DFT results

## PtGaGe (space group F-43m), on the lattice of CoGaGe
HISS results
theoretical E_gap: 0.00 eV

## Al4SiC4 (space group P63mc, No. 186), +2.25% [11-20] uniaxial strain, lateral dimensions fixed
PBEsol results
remark: without LO-TO splitting
ω_max(Γ): 884 cm⁻¹

## IrAl3 (space group Pm-3n, No. 223)
SCAN results
theoretical E_gap: 0.00 eV

## Rb4HCl2Br (space group P2/m, No. 10), uniaxially strained by +0.5% along [100]
vdW-DF3-opt1 results
theoretical lowest direct bandgap: 3.707 eV

## ZrHf2B6 (space group P6/mmm)
LDA results
formation energy from the elements: -1.10 eV per atom

## Ba3Sr3Zn2 (space group Immm, No. 71)
r2SCAN results
theoretical E_gap: 0.00 eV

## SrSnSeO6 (space group P312), on the lattice of CaSnSeO6
r²SCAN+D3(BJ) results
remark: without LO-TO splitting
ω_max(Γ): 735 cm⁻¹

## CoPt2Pd2 (space group I4mm, No. 107)
SevenNet-l3i5 (machine-learned potential) results
bulk modulus B: 190 GPa

## BaNiSn3 (space group I4mm, No. 107), +1% biaxial strain parallel to (001)
PET-OMAD-S (machine-learned potential) results
remark: without LO-TO splitting
ω_max(Γ): 201 cm⁻¹

## BaSrBiSbO6 (space group Cm)
r²SCAN+D3(BJ)-ATM results
remark: without LO-TO splitting
ω_max(Γ): 685 cm⁻¹

## ScIr2Ga2 (space group I4/mmm, No. 139)
r2SCAN results
average volume per atom: 16.9 A^3/atom

## ScAlWO6 (space group P-31c, No. 163)
r2SCAN results
remark: doubtful
me*: 1.13 m_e

## Sr3Sc4O9 (space group R-3m)
LDA results
formation energy from the elements: -3.83 eV per atom

## Cd3Zn3S2Se4 (space group Cm, No. 8)
PBEsol results
formation energy from the elements: -0.64 eV per atom

## LaIr2B2N (space group I4/mmm, No. 139)
LDA results
remark: without LO-TO splitting
ω_max(Γ): 1153 cm⁻¹

## SrCaAuBi (space group F-43m, No. 216)
BEEF-vdW results
theoretical E_gap: 0.30 eV

## Au2HgSiS2Se2 (space group C2, No. 5), cell parameters taken from Ag2HgSiS2Se2
r2SCAN results
mean nearest-neighbour (NN) spacing: 2.288 Å
mean distance d_avg of the 4 nearest atoms from the Au site: 2.672 Å

## Ag2Al2STeSe2 (space group C2), +1% biaxial strain in the (001) plane
PET-OMAD-S (machine-learned potential) results
average volume per atom: 24.7 A^3/atom

## Ir5Pt3 (space group P4/mmm, No. 123), cell parameters taken from Ir5Rh3
r2SCAN results
lowest optical phonon frequency at Γ (imaginary shown as negative): 55.80 cm⁻¹

## BaBiAsB2O7 (space group R3, No. 146)
MS-PBEl results
remark: doubtful: the cell and its end members may not have kept one structure
E_mix (ref. BaAs2B2O7 and BaBi2B2O7, both R32): -0.797 meV/atom

## YAuIn5 (space group P4/mmm, No. 123)
r²SCAN+SOC results
formation energy from the elements: -0.38 eV per atom

## ZrAg5 (space group P4/mmm, No. 123)
LDA results
remark: doubtful: it includes the strain energy of another functional's geometry
formation energy from the elements: 0.00 eV per atom

## TiTaMnNi (space group F-43m)
r2SCAN results
lowest optical phonon frequency at Γ (imaginary shown as negative): 176.5 cm⁻¹

## ZnAlSbS (space group R3m, No. 160)
PBEsol results
average volume per atom: 24.4 A^3/atom